First-principles data

Formula; Space group; Functional; DOS(E_F) [per eV per atom]
Sc₅Mg₄Cu; P4/mmm, no. 123; r2SCAN; 0.81
La₅Sb₂AsN; P4/mmm, no. 123; r2SCAN+rVV10; 0.70
Sc₆Pd₅Ge; P2/m, no. 10; r2SCAN; 0.56
Mn₂CrO₆; P3̄1m, no. 162; r2SCAN+U; 0.25
UPdSn; P6₃/mmc, no. 194; r2SCAN; 0.46
NaCuMnSe₂S; Cmcm, no. 63; r2SCAN; 0.31
Sr₂Cu₃Zn; Fmmm, no. 69; r2SCAN; 0.51
CuAg₄In; P4/mmm, no. 123; r2SCAN; 0.29
La₂CoNi₃P₄; P4̄m2, no. 115; r2SCAN; 0.27
PtSnBi3; C2/m; r2SCAN+rVV10; 0.29
PuPt5; F-43m; r2SCAN; 0.85
Ca4Au5Ge3; Cm; r2SCAN; 0.35
Li₃Fe₂Cl₈; C2/m, no. 12; r2SCAN+U; 0.51
LaYSc₂Se₄; P2/m, no. 10; r2SCAN; 0.59
BaGa₄Al₃; P4/mmm, no. 123; r2SCAN; 0.25
Ruddlesden–Popper Sr₃Ru₂O₇; I4/mmm, no. 139; r2SCAN; 0.18
ordered Sr₀.₇₅Ca₀.₂₅Mg; P4/mmm, no. 123; r2SCAN; 0.86
Ca₂Au₃Si; Pmm2, no. 25; r2SCAN; 0.35
Sr₃NiC₄; C2/m, no. 12; r2SCAN; 0.36
In₂Ti₃S₈; C2/m, no. 12; r2SCAN; 0.082
MgZr₂Al; P4/mmm, no. 123; r2SCAN; 0.62
KHgIn₃; I4mm, no. 107; r2SCAN; 0.43
Y₂Pd₂Bi; P4/mbm, no. 127; r2SCAN; 0.62
Y₄RhGa₁₂; Im3̄m, no. 229; r2SCAN; 0.27